First-principles data

At the DFT-PBEsol level, neutral V_W in a sheet of tungsten(IV) sulfide (periodic cell with 36 atoms) shows an ionization potential (IP) of 5.66 eV.
At the DFT-HSE06 level, a sheet of BiSbSe3 (R3m) (1 layer) (remark: doubtful) shows an ionization potential (IP) of 5.99 eV.
According to DFT-PBE, a sheet of HfSe2 (P63/mmc) (1 layer) has an ionization potential (IP) of 6.33 eV.
According to PBE0@PBE, the (100) surface of LaSi2NbO8 (I-4m2) (10.4 Å film) has an ionization potential (IP) of 8.50 eV.
At the DFT-PBEsol level, the (11-20) surface of SnSi2Ge3 (P3m1) (4.1 Å film, hydrogen-capped) shows an ionization potential (IP) of 4.96 eV.
According to DFT-PBEsol, the (110) surface plane of CsKSiF6 (F-43m, no. 216) (9.1-Å-thick slab) has an ionization potential (IP) of 8.00 eV.
According to DFT-r2SCAN, the (11-20) surface plane of CaAgAs (P63/mmc, no. 194) (11.1-Å-thick slab) has an ionization potential (IP) of 4.19 eV.
According to DFT-PBE, the (11-20) surface plane of ordered Al0.5Ga0.5N (P3m1, no. 156) (9.4-Å-thick slab) has an ionization potential (IP) of 5.82 eV.
At the PBE0@PBE level, the (110) surface plane of caesium hexafluorogermanate (Fm-3m, no. 225) (13.0-Å-thick slab) shows an ionization potential (IP) of 10.28 eV.
At the PBE+D3(BJ) level, a sheet of SiS2 (P21/c) (1 layer) shows an ionization potential (IP) of 6.47 eV.
According to HSEsol, the (11-20) surface plane of Ga3As2Sb (P3m1, no. 156) (4.1-Å-thick slab) has an ionization potential (IP) of 5.55 eV.
According to DFT-HSE06, the (11-20) surface of AlBN2 (P3m1) (4.3 Å film) has an ionization potential (IP) of 5.73 eV.
At the revPBE level, a (001) surface slab of silver monochloride (roughly 11 Å in thickness, outermost Ag sites occupied by Li) shows an ionization potential (IP) of 5.39 eV.
According to r2SCAN+D3(BJ), the (11-20) surface plane of Ga2AlAs3 (P3m1, no. 156) (8.0-Å-thick slab) has an ionization potential (IP) of 5.39 eV.
According to HSE06@PBE, a (110) film of ZrSiO4 (about 9 Å thick, with S for the outermost O) has an ionization potential (IP) of 7.07 eV.
According to HSEsol, the (11-20) surface plane of InAl2P2As (P3m1, no. 156) (8.0-Å-thick slab) has an ionization potential (IP) of 5.95 eV.
At the DFT-r2SCAN level, the (110) surface plane of chalcopyrite copper aluminium disulphide (5.6-Å-thick slab) shows an ionization potential (IP) of 5.84 eV.
At the DFT-PBEsol level, the (11-20) surface plane of PbCdSTe (R3m, no. 160) (4.3-Å-thick slab) shows an ionization potential (IP) of 5.32 eV.
At the PBE+D3 level, the (110) surface plane of zinc-blende cadmium monoxide (3.6-Å-thick slab) shows an ionization potential (IP) of 5.64 eV.
According to DFT-PBE, the (110) surface of LaTaN2F2 (Cmc21) (7.5 Å film) has an ionization potential (IP) of 4.93 eV.
At the DFT-PBE level, the (11-20) surface plane of ordered AlP0.5Sb0.5 (R3m, no. 160) (4.1-Å-thick slab) shows an ionization potential (IP) of 5.53 eV.
According to r2SCAN+D3(BJ)-ATM, the (10-10) surface plane of Al5GaAs6 (P31m, no. 157) (6.1-Å-thick slab) has an ionization potential (IP) of 5.67 eV.
According to DFT-r2SCAN, the (100) surface of InGa2Sb3 (I-4m2) (8.8 Å film) has an ionization potential (IP) of 4.69 eV.
According to LAK, the (11-20) surface plane of NaBiSeTe (R3m, no. 160) (4.4-Å-thick slab) has an ionization potential (IP) of 5.00 eV.
At the DFT-PBE level, the (010) surface plane of M'-yttrium orthotantalate (P2/c, no. 13) (16.6-Å-thick slab) shows an ionization potential (IP) of 7.54 eV.
At the DFT-PBEsol level, the (110) surface plane of cubic boron monoarsenide (10.2-Å-thick slab) shows an ionization potential (IP) of 5.18 eV.
According to PBE0@PBE, a sheet of Sb4SeS5 (Cm) (3 layers) (remark: doubtful) has an ionization potential (IP) of 5.44 eV.
According to DFT-PBE, the (11-20) surface plane of zinc silicon nitride (P3m1, no. 156) (4.6-Å-thick slab) has an ionization potential (IP) of 5.59 eV.
According to PBE+D3(BJ), a sheet of SnGeSb4Te8 (Cm) (1 layer) (remark: doubtful) has an ionization potential (IP) of 4.93 eV.
According to DFT (LDA), the (100) surface plane of disilver sulfide (Cmcm, no. 63) (7.0-Å-thick slab) has an ionization potential (IP) of 5.30 eV.
At the DFT-PBEsol level, the (110) surface plane of CaYAsS (P4/mmm, no. 123) (8.5-Å-thick slab) shows an ionization potential (IP) of 3.95 eV.
At the revTPSS level, a (110) surface slab of zinc monoselenide (roughly 8 Å in thickness, outermost Se sites occupied by S) shows an ionization potential (IP) of 5.85 eV.